Computed values

Formula & Case & Theory & Remark & Free-surface segregation energy from a substitutional site in bulk Mo (negative if bound) (solute at its most stable site on either fracture surface) [eV] \\
\hline
S-doped Σ9 (221)[1-10] symmetric tilt grain boundary in bcc Mo & 1 solute atom per 0.89 nm² & r2SCAN meta-GGA & not checked against measurements & -4.53 \\